With GGA-PBEsol, we obtain for the (010) surface of PrRe4Si2 (Cmmm, No. 65) a surface energy of 1.72 J m⁻². Calculations on the (21-31) surface of SnGe3Te4 (R3m) with r2SCAN+rVV10 yield a surface energy of 0.42 J m⁻². With r²SCAN, we obtain for the (310) surface of Sn3Te4 (Pm-3m) (remark: perhaps lowered by a distortion) a surface energy of 0.08 J m⁻². With r2SCAN+rVV10, we obtain for the (001) surface of SnTe5 (P2/m) a surface energy of 0.25 J m⁻². Calculations on the (201) surface of Hf2N3Sc2 (C2/m, No. 12) with r²SCAN yield a surface energy of 1.97 J m⁻². Calculations on the (101) surface of Hg3Te4Tl2 (C2/c, No. 15) with r2SCAN+rVV10 yield a surface energy of 0.35 J m⁻². With r²SCAN, we obtain for the (0001) surface of CaIr2O6 (P-31m, No. 162) a surface energy of 0.88 J m⁻². Calculations on the (11-28) surface of La2NiP2 (P63/mmc) (no spin) with GGA-PBEsol yield a surface energy of 1.15 J m⁻². Calculations on the (40-1) surface of AsGe2Mg2P3 (C2, No. 5) with r²SCAN yield a surface energy of 0.85 J m⁻². With r²SCAN, we obtain for the (100) surface of Ga9Rh3Y2 (Cmcm, No. 63) a surface energy of 1.40 J m⁻². With r²SCAN, we obtain for the (01-12) surface of HfTaW3Zr (R3m, No. 160) a surface energy of 3.09 J m⁻². Calculations on the (110) surface of Fe3B4 (Immm) with r²SCAN yield a surface energy of 2.08 J m⁻². With r²SCAN, we obtain for the (101) surface of Li2O6SnTe (Pnn2, No. 34) (remark: may be polar) a surface energy of 1.13 J m⁻². With r²SCAN, we obtain for the (100) surface of BaZn2O3 (Cmc21) a surface energy of 0.83 J m⁻². Calculations on the (10-1) surface of NOZr3 (C2/m, No. 12) with r²SCAN yield a surface energy of 1.51 J m⁻². Calculations on the (10-2) surface of Ca2Cu7Al3 (P2/m) with r²SCAN yield a surface energy of 1.37 J m⁻². Calculations on the (21-34) surface of Mg3O6Te (R-3, No. 148) with r2SCAN+rVV10 yield a surface energy of 1.69 J m⁻². With r2SCAN+rVV10, we obtain for the (103) surface of CrS3Sm (Pnma, No. 62) a surface energy of 1.11 J m⁻². With r²SCAN, we obtain for the (110) surface of TiRh3 (Pm-3m) a surface energy of 2.53 J m⁻². Calculations on the (110) surface of inverse Heusler CoFe2Ga with r²SCAN yield a surface energy of 1.95 J m⁻². With GGA-PBEsol, we obtain for the (0001) surface of Bi2LaMg2 (P-3m1, No. 164) a surface energy of 0.51 J m⁻². Calculations on the (0001) surface of SbScTe3 (R3m, No. 160) with r2SCAN+rVV10 yield a surface energy of 0.25 J m⁻². Calculations on the (100) surface of MgMo2O4 (Fd-3m, No. 227) with r2SCAN+U (remark: may be polar) yield a surface energy of 1.89 J m⁻². With r2SCAN+rVV10, we obtain for the (001) surface of BaS3Te (Pnma, No. 62) a surface energy of 0.41 J m⁻². With GGA-PBEsol, we obtain for the (001) surface of HfSb2Ti2Zr (I4mm, No. 107) a surface energy of 1.55 J m⁻². With r2SCAN+rVV10, we obtain for the (111) surface of ZnZr (Pm-3m, No. 221) a surface energy of 2.17 J m⁻². With r²SCAN, we obtain for the (201) surface of Ti6Ga2N (P4/mmm) a surface energy of 2.00 J m⁻². Calculations on the (011) surface of In4Te3 (Pnnm) with r2SCAN+rVV10 (remark: perhaps lowered by a distortion) yield a surface energy of 0.43 J m⁻². With r²SCAN, we obtain for the (221) surface of Mg3Te4Zn (P-43m, No. 215) a surface energy of 0.51 J m⁻². Calculations on the (100) surface of BNa2Pd6 (Fm-3m, No. 225) with r²SCAN yield a surface energy of 1.27 J m⁻². With r2SCAN+rVV10, we obtain for the (211) surface of chalcopyrite AgInSe2 a surface energy of 0.56 J m⁻². Calculations on the (211) surface of defect chalcopyrite Al2CdS4 with r2SCAN+rVV10 yield a surface energy of 0.81 J m⁻².